With r2SCAN+SOC, we obtain for a (10-11)-oriented surface of D019 SnTi3 (10.3 Å film) an electron work function of 3.5 eV.